Calculated properties

Q: What does TASK give for an O vacancy near the interface of monoclinic HfO2(001) on amorphous SiO2 (6.2 Å into the amorphous SiO2 from interface 2, at a site bonded to 2 Si) (remark: one site in one model; shallow levels aren't counted; includes a wider rearrangement of the stack)?
A: The stable charge q for E_F at the VBM of monoclinic HfO2 is 2 e and the stable charge with the Fermi level at the CBM of monoclinic HfO2 is 0.00 e.